DFT results

crystal	space group	system	method	result
(11-20)-oriented Hg<sub>3</sub>Zn<sub>2</sub>Te<sub>5</sub> surface	R3m	4.5 Å slab	HSE06	calculated smallest direct gap 2.350 eV
(001)-oriented Mg<sub>5</sub>In<sub>6</sub>Ga surface	Immm	6.7 Å slab	r²SCAN	mean distance to the nearest neighbour 3.113 Å; distance between the film's outermost nuclei 4.681 Å; shortest distance between two atoms 3.061 Å